Calculated properties

In$_{3}$GaO$_{6}$ [Cm, No. 8]; r2SCAN meta-GGA; volume: 13.2 Å³/atom
YTaN$_{2}$ [P6$_{3}$/mmc, No. 194]; r2SCAN meta-GGA; volume: 12.1 Å³/atom
Ba$_{4}$Ga$_{8}$Ge$_{15}$ [I$\bar{4}$2m, No. 121]; r2SCAN meta-GGA; volume: 22.9 Å³/atom
CsK2Pd4Sn2 [Fmm2]; r2SCAN+rVV10; volume: 35.5 Å³/atom
HfNbSi [I4/mmm, No. 139]; r2SCAN meta-GGA; volume: 17.7 Å³/atom
Mn$_{6}$Ge [P$\bar{1}$, No. 2]; r2SCAN meta-GGA; volume: 14.4 Å³/atom
In$_{2}$Se$_{5}$ [C2/m, No. 12]; r2SCAN+rVV10; volume: 27.2 Å³/atom
Ba$_{3}$MgAu$_{4}$ [Cmcm, No. 63]; r2SCAN meta-GGA; volume: 30.2 Å³/atom
CuAl$_{3}$P$_{2}$Se$_{2}$ [P$\bar{4}$m2, No. 115]; r2SCAN meta-GGA; volume: 21.0 Å³/atom
Li3RbCs3Te3 [P4/nmm]; r2SCAN+rVV10; volume: 39.9 Å³/atom
MgSc$_{6}$C$_{2}$O$_{6}$ [Fm$\bar{3}$m, No. 225]; r2SCANh; volume: 11.7 Å³/atom
HfMn$_{2}$Al$_{5}$ [I4/mmm, No. 139]; r2SCAN meta-GGA; volume: 15.2 Å³/atom
Ni9Te8 [P-6m2]; r2SCAN meta-GGA; volume: 17.7 Å³/atom
Ni$_{5}$Zn$_{3}$GaAs [Amm2, No. 38], no spin; r2SCAN+rVV10; volume: 12.0 Å³/atom
Ta3Co2Au3 [P4/mmm]; r2SCAN meta-GGA; volume: 15.9 Å³/atom
Sc3AlO6 [R-3]; r2SCAN meta-GGA; volume: 11.0 Å³/atom